Relaxed structures from a DFT study of these cases:
- an O vacancy with added F near the interface of amorphous Al2O3 on amorphous In3GaZn2O8
- an O vacancy near the interface of amorphous Al2O3 on amorphous In3GaZn2O8

They can include metastable forms and reference structures, such as a clean host or a free molecule. Learned potentials proposed many of the starting structures, and made any amorphous part.

A periodic cell (Al52FGa10In30O157Zn20, charge +1), relaxed in HSE06:
270
Lattice="11 0 0 0 11 0 0 0 26.1985" pbc="T T T"
O 0.365 10.161 0.166
In 8.324 3.567 0.339
O 7.535 9.472 0.284
In 2.561 3.809 0.558
O 5.581 7.165 0.614
Zn 3.595 0.48 0.738
Zn 6.863 0.235 0.766
Ga 5.737 5.272 1.014
O 5.992 3.208 1.141
O 9.202 5.263 1.086
In 3.519 7.535 1.073
O 1.369 7.824 1.114
In 9.401 9.198 1.096
In 0.074 6.132 1.209
O 3.86 5.245 1.448
Zn 0.029 2.455 1.519
O 9.166 2.305 1.739
O 3.324 9.773 1.658
Zn 1.4 9.838 1.88
O 3.368 2.114 1.958
O 1.06 4 2.103
O 5.888 0.165 2.457
O 0.877 0.875 2.524
O 9.415 7.602 2.502
O 8.969 10.566 2.629
O 6.478 5.569 2.735
In 5.453 2.169 2.805
Zn 8.448 5.784 2.841
O 4.088 7.441 3.123
Zn 4.084 4.916 3.367
O 0.775 6.572 3.377
Ga 10.456 0.127 3.53
Ga 2.351 1.597 3.458
In 4.307 9.64 3.489
Zn 8.919 2.619 3.606
O 0.452 9.52 3.661
Ga 10.532 7.852 3.903
O 9.455 4.432 3.971
O 7.213 1.916 4.083
In 0.703 4.579 4.064
In 6.058 7.01 4.248
O 6.114 9.045 4.224
In 7.333 10.722 4.189
O 3.432 0.359 4.306
O 4.851 3.445 4.331
Zn 2.516 7.107 4.253
O 1.723 2.746 4.732
O 2.73 5.254 4.743
O 10.12 1.379 4.81
O 8.009 6.643 5
O 2.948 8.684 5.284
O 8.811 9.947 5.513
Zn 1.169 9.318 5.59
O 10.69 7.854 5.725
In 6.133 2.462 5.816
O 6.215 0.367 6.005
In 8.967 4.924 5.963
O 5.061 6.603 6.035
Zn 4.068 0.291 6.139
O 0.124 4.729 6.064
Zn 0.415 2.649 6.237
In 3.048 3.854 6.224
In 8.599 8.074 6.51
O 4.227 2.167 6.638
In 9.73 0.376 6.72
O 7.317 3.854 6.791
O 0.639 10.53 6.964
In 3.926 8.035 7.089
Zn 5.888 5.325 7.215
Zn 0.303 6.399 7.19
O 9.878 2.408 7.405
O 9.266 6.307 7.531
O 1.819 2.827 7.647
O 4.265 10.073 7.599
O 7.048 8.592 7.731
O 1.688 7.747 7.825
O 4.178 4.541 7.99
In 6.432 10.609 7.992
O 8.43 0.314 8.349
Ga 0.83 9.366 8.377
In 3.902 2.5 8.704
In 8.079 2.465 8.654
O 6.099 1.747 8.757
F 0.54 5.263 8.788
O 6.598 5.727 8.925
O 10.134 9.114 9.041
O 4.308 7.747 9.129
In 0.327 3.173 9.162
Zn 8.591 5.558 9.228
In 6.555 7.806 9.642
O 9.245 3.804 9.759
Zn 2.174 7.384 9.803
In 3.985 9.904 9.845
O 3.447 0.936 9.921
O 1.873 9.614 9.851
O 10.942 1.211 9.965
In 4.746 5.285 10.027
O 6.085 9.89 10.012
In 9.339 10.953 10.258
O 1.909 3.622 10.44
Zn 1.618 0.511 10.53
O 8.512 7.105 10.466
Ga 10.12 7.991 10.54
O 4.662 3.265 10.641
O 8.03 1.545 10.836
Zn 6.015 1.728 10.824
O 0.571 7.007 10.919
O 3.175 6.28 11.07
O 5.943 6.468 11.319
Ga 3.087 2.779 11.635
O 9.811 9.485 11.669
In 9.097 2.953 11.932
In 1.429 5.265 11.869
O 3.726 9.495 12.008
O 2.116 1.307 12.249
Zn 7.772 6.422 12.223
O 10.803 3.961 12.397
In 4.481 7.465 12.362
O 5.383 1.241 12.604
O 7.909 4.528 12.655
O 6.189 8.588 12.826
Zn 5.507 10.352 12.775
O 2.936 4.097 12.887
O 10.028 1.381 13.258
Ga 9.901 8.923 13.412
Ga 0.852 1.439 13.55
O 8.66 7.546 13.606
In 2.437 9.422 13.643
O 0.607 8.383 13.834
O 0.864 5.641 14.029
O 3.359 7.512 14.034
Al 10.919 4.2 14.133
Ga 5.927 1.958 14.2
O 5.679 3.808 14.294
Al 7.489 4.182 14.329
O 7.734 2.378 14.424
Zn 3.878 4.452 14.421
O 1.358 10.967 14.537
In 7.114 8.584 14.644
O 0.913 2.867 14.713
O 6.37 10.568 14.684
O 9.405 9.938 14.889
Al 0.737 7.056 14.985
O 9.431 4.473 15.057
In 9.163 1.071 15.21
O 7.255 5.659 15.401
O 3.058 9.391 15.727
O 5.25 1.586 15.947
O 4.05 5.775 15.925
Al 8.953 5.966 15.947
O 10.197 7.245 15.908
Al 3.625 7.641 15.866
O 5.615 7.694 15.971
O 1.915 6.873 16.248
Al 1.812 10.537 16.239
Al 6.158 0.099 16.327
O 3.005 3.528 16.278
Al 5.758 5.872 16.427
Al 9.764 8.953 16.358
Al 1.21 2.646 16.473
O 10.378 2.078 16.687
Al 2.382 5.191 16.702
O 8.066 8.494 16.656
O 7.837 0.429 16.815
O 2.031 1.149 16.878
O 0.294 9.733 16.94
Al 4.544 2.887 16.954
O 0.65 4.312 17.055
O 5.72 4.202 17.268
Al 9.776 3.603 17.394
O 5.502 9.871 17.41
O 8.893 5.185 17.547
Al 6.524 8.292 17.509
O 8.04 2.916 17.841
O 3.848 7.78 17.867
O 6.618 6.431 17.989
Al 7.268 4.487 18.12
O 2.588 10.288 18.237
Al 4.079 9.433 18.337
Al 7.917 1.263 18.355
O 4.19 2.042 18.444
O 2.545 5.319 18.452
Al 2.534 1.154 18.697
Al 0.836 9.644 18.666
O 1.422 2.586 18.826
Al 2.694 6.985 18.929
Al 1.101 4.389 19.068
O 6.466 0.648 19.188
O 10.192 3.524 19.204
O 1.318 8.025 19.164
O 6.808 8.578 19.264
O 10.145 9.12 19.267
O 9.319 0.922 19.382
Al 10.88 1.881 19.536
O 0.044 5.772 19.492
O 0.764 0.224 19.566
Al 7.214 6.851 19.694
Al 5.048 1.58 19.948
O 7.489 4.78 19.884
Al 10.662 7.47 19.909
Al 9.427 5.077 19.972
O 8.922 6.846 20.036
O 4.527 9.418 20.139
Al 6.373 10.044 20.287
Al 9.479 10.385 20.256
O 3.341 0.918 20.406
O 3.441 6.828 20.52
O 5.874 2.896 20.938
O 1.868 4.337 20.868
O 5.935 6.452 20.882
O 7.969 10.242 21.073
O 0.434 1.93 21.28
Al 6.114 4.701 21.293
Al 4.82 7.825 21.262
Al 0.941 0.219 21.438
O 5.557 0.419 21.409
Al 3.778 10.517 21.48
Al 2.947 5.54 21.602
O 0.144 7.478 21.623
O 2.067 9.864 21.565
O 9.762 4.712 21.691
O 10.402 10.437 21.739
Al 1.399 3.126 22.044
O 6.15 8.839 21.974
Al 6.439 1.766 22.244
O 4.361 4.63 22.204
Al 1.696 8.184 22.375
Al 0.13 5.806 22.521
O 3.627 8.31 22.564
Al 7.562 9.567 22.642
O 8.124 2.228 22.686
O 7.156 4.838 22.815
O 1.911 6.352 22.765
Al 8.729 3.963 22.904
O 2.775 2.442 22.981
O 0.669 4.091 23.261
O 3.954 10.935 23.308
O 0.994 0.444 23.45
Al 10.455 10.025 23.424
Al 4.136 3.443 23.494
O 8.981 8.919 23.484
O 7.044 0.045 23.625
O 5.574 2.412 23.675
Al 2.631 0.906 23.865
O 10.077 6.01 23.921
O 0.731 8.828 23.863
O 5.028 6.468 24.111
Al 8.363 1.297 24.216
Al 6.563 5.763 24.221
Al 4.142 7.924 24.182
Al 5.386 10.8 24.335
Al 9.294 7.427 24.45
O 9.791 0.328 24.549
O 9.281 3.548 24.566
O 7.587 7.105 24.836
O 5.383 9.105 24.815
Al 0.004 4.03 24.855
Al 0.486 0.718 25.299
O 4.017 3.441 25.282
O 2.83 8.097 25.328
O 2.314 0.795 25.553
Al 5.701 2.632 25.576
O 6.577 4.603 25.566
Al 1.037 8.502 25.609
O 7.459 1.812 25.65
O 5.188 0.79 25.806
O 0.354 2.447 25.767
Al 6.549 8.197 25.798
O 1.043 5.042 25.878
O 10.246 7.851 25.887

A periodic cell (Al52Ga10In30O158Zn20), relaxed in r2SCAN:
270
Lattice="11 0 0 0 11 0 0 0 26.1985" pbc="T T T"
O 0.354 10.073 0.147
O 7.524 9.447 0.274
In 8.241 3.563 0.461
In 2.561 3.752 0.595
O 5.514 7.126 0.628
Zn 6.955 0.252 0.777
Zn 3.652 0.42 0.793
Ga 5.694 5.236 1.077
O 9.172 5.254 1.089
O 1.324 7.771 1.122
In 9.4 9.103 1.063
O 5.999 3.192 1.158
In 3.468 7.477 1.153
In 0.082 6.043 1.254
Zn 10.998 2.451 1.573
O 3.823 5.182 1.559
O 3.333 9.707 1.705
O 9.142 2.252 1.782
O 3.351 2.089 1.943
Zn 1.409 9.795 1.862
O 1.008 4.036 2.082
O 5.893 0.178 2.409
O 0.87 0.822 2.419
O 9.482 7.531 2.492
O 8.923 10.517 2.533
O 6.528 5.549 2.723
In 5.473 2.16 2.853
Zn 8.466 5.769 2.906
O 4.036 7.342 3.209
Ga 10.425 0.077 3.4
Ga 2.304 1.581 3.437
O 0.846 6.542 3.425
Zn 3.924 4.825 3.528
O 0.447 9.496 3.632
In 4.216 9.58 3.615
Zn 8.874 2.597 3.663
Ga 10.585 7.812 3.907
O 9.475 4.396 3.971
In 0.703 4.549 4.106
O 6.097 8.983 4.142
In 7.238 10.72 4.15
O 7.199 1.905 4.193
O 3.354 0.358 4.324
O 4.873 3.42 4.324
In 6.024 6.938 4.257
Zn 2.529 7.046 4.436
O 1.59 2.703 4.647
O 10.112 1.297 4.691
O 2.681 5.215 4.993
O 8.006 6.575 4.98
O 2.918 8.737 5.291
O 8.712 9.893 5.436
Zn 1.134 9.378 5.586
O 10.714 7.857 5.739
O 5.983 0.334 5.905
In 5.973 2.486 5.962
In 8.955 4.771 6.016
Zn 0.255 2.507 6.096
O 0.119 4.699 6.101
O 4.998 6.711 6.085
Zn 3.867 0.462 6.197
In 8.575 8.02 6.448
In 9.593 0.377 6.579
O 3.949 2.337 6.744
O 7.123 4.051 6.736
In 2.588 4.146 6.822
O 9.418 2.534 6.919
O 0.535 10.612 6.894
In 3.93 8.176 7.141
Zn 5.809 5.416 7.236
Zn 0.318 6.424 7.193
O 9.331 6.307 7.528
O 1.404 2.574 7.613
O 7.036 8.62 7.676
O 4.182 10.216 7.657
O 1.754 7.978 7.848
In 6.406 10.649 7.9
O 4.214 4.604 8.201
O 8.469 0.323 8.324
O 6.179 1.855 8.3
O 1.398 5.299 8.442
Ga 0.909 9.57 8.388
In 8.119 2.513 8.585
In 4.104 2.49 8.847
O 6.638 5.854 8.932
O 10.232 9.199 9.088
In 0.482 3.482 9.216
Zn 8.577 5.652 9.196
O 4.329 7.85 9.205
Zn 2.18 6.829 9.478
O 9.361 3.925 9.622
In 6.598 7.911 9.652
O 1.88 10.297 9.718
In 3.955 9.931 9.886
O 6.17 9.971 9.966
O 10.674 1.601 10.249
O 2.328 2.902 10.183
In 4.95 5.249 10.153
In 9.345 10.96 10.217
O 4.2 0.967 10.292
Zn 1.536 1.012 10.478
O 8.598 7.17 10.469
Ga 10.236 8.023 10.534
O 7.949 1.573 10.752
O 5.024 3.291 10.758
O 0.656 6.947 10.837
Zn 6.039 1.5 10.882
O 3.255 6.219 11.059
O 6.054 6.535 11.407
In 9.3 2.918 11.708
O 9.895 9.522 11.676
Ga 3.513 2.493 11.767
O 3.671 9.5 12.008
In 1.613 5.414 12.085
Zn 7.895 6.369 12.178
O 2.204 1.184 12.316
O 10.996 4.024 12.272
In 4.509 7.532 12.333
O 8.059 4.467 12.558
O 5.116 1.378 12.774
O 3.025 3.974 12.814
O 6.148 8.769 12.799
Zn 5.327 10.467 12.893
O 10.051 1.485 13.251
Ga 9.889 8.921 13.395
Ga 0.888 1.419 13.534
O 8.644 7.548 13.582
In 2.36 9.446 13.599
O 0.584 8.318 13.797
Al 10.943 4.161 14.05
O 3.31 7.481 13.981
O 0.934 5.599 14.119
O 5.722 3.884 14.248
Al 7.56 4.185 14.235
Ga 5.907 2.028 14.299
Zn 3.899 4.467 14.373
O 7.715 2.389 14.478
In 7.105 8.643 14.599
O 1.246 10.937 14.572
O 0.952 2.866 14.677
O 6.35 10.649 14.697
O 9.457 4.499 14.946
O 9.386 9.939 14.867
Al 0.733 7.06 15.021
In 9.166 1.078 15.19
O 7.277 5.665 15.337
O 3.045 9.392 15.675
Al 3.625 7.645 15.823
O 4.045 5.773 15.88
Al 8.961 5.954 15.896
O 10.186 7.254 15.907
O 5.603 7.699 15.916
O 5.251 1.617 16.028
Al 1.808 10.532 16.25
O 3.005 3.528 16.271
O 1.922 6.896 16.27
Al 6.164 0.122 16.367
Al 1.224 2.646 16.439
Al 5.773 5.864 16.358
Al 9.741 8.97 16.359
O 8.042 8.517 16.629
O 10.393 2.078 16.653
Al 2.377 5.191 16.684
O 7.863 0.405 16.826
O 2.043 1.153 16.875
O 0.282 9.728 16.944
Al 4.521 2.91 17.005
O 0.655 4.305 17.04
O 5.716 4.215 17.241
Al 9.783 3.578 17.394
O 5.481 9.863 17.393
O 8.893 5.157 17.487
Al 6.506 8.285 17.483
O 8.036 2.898 17.829
O 6.624 6.434 17.94
O 3.86 7.77 17.857
Al 7.265 4.477 18.089
O 2.586 10.277 18.216
Al 4.077 9.421 18.349
Al 7.918 1.251 18.365
O 2.559 5.305 18.44
O 4.174 2.076 18.496
Al 2.527 1.152 18.718
Al 0.832 9.64 18.673
O 1.421 2.582 18.844
Al 2.701 6.975 18.923
Al 1.108 4.382 19.064
O 6.45 0.637 19.162
O 10.187 3.507 19.184
O 1.32 8.017 19.153
O 6.798 8.572 19.243
O 10.14 9.117 19.267
O 9.322 0.914 19.392
O 0.036 5.769 19.433
O 0.774 0.219 19.571
Al 10.88 1.874 19.56
Al 7.199 6.84 19.67
O 7.487 4.777 19.849
Al 9.421 5.064 19.934
Al 10.654 7.458 19.889
Al 5.056 1.583 19.986
O 8.913 6.837 20.002
O 4.514 9.397 20.142
Al 6.363 10.029 20.284
Al 9.471 10.374 20.271
O 3.323 0.908 20.426
O 3.413 6.819 20.533
O 1.836 4.335 20.883
O 5.917 6.43 20.855
O 5.908 2.869 20.974
O 7.957 10.237 21.071
O 0.426 1.914 21.298
Al 6.124 4.676 21.302
Al 4.809 7.801 21.284
O 5.553 0.402 21.39
Al 0.947 0.203 21.468
Al 3.778 10.507 21.49
O 9.801 4.677 21.618
Al 2.928 5.529 21.622
O 0.127 7.452 21.608
O 2.064 9.833 21.55
O 10.4 10.422 21.751
O 6.144 8.819 21.974
Al 1.381 3.116 22.066
O 4.349 4.613 22.191
Al 6.496 1.707 22.311
Al 1.68 8.167 22.376
Al 0.087 5.779 22.503
O 3.609 8.28 22.584
O 8.16 2.313 22.689
Al 7.53 9.603 22.66
O 7.16 4.881 22.821
O 1.865 6.321 22.788
O 2.759 2.446 23.014
Al 8.792 4.114 22.959
O 0.604 4.059 23.283
O 3.965 10.925 23.305
Al 10.422 10.013 23.443
O 1.023 0.424 23.453
Al 4.138 3.445 23.507
O 8.944 8.918 23.496
O 7 0.103 23.569
O 5.579 2.429 23.686
O 9.806 5.906 23.768
O 0.709 8.802 23.849
Al 2.654 0.893 23.893
O 4.969 6.424 24.099
Al 6.518 5.752 24.242
Al 4.114 7.898 24.212
Al 8.553 1.561 24.274
Al 9.206 7.385 24.421
Al 5.395 10.791 24.354
O 9.818 0.351 24.562
O 9.309 3.396 24.601
O 5.356 9.088 24.827
Al 0.048 3.869 24.911
O 7.518 7.1 24.866
Al 0.531 0.633 25.342
O 4.009 3.432 25.297
O 2.8 8.043 25.351
O 2.354 0.688 25.579
Al 5.699 2.616 25.581
O 6.55 4.583 25.572
Al 1.014 8.422 25.597
O 7.472 1.814 25.669
O 5.195 0.786 25.813
O 0.423 2.361 25.823
O 1.023 5 25.844
O 10.235 7.75 25.816
Al 6.497 8.187 25.847
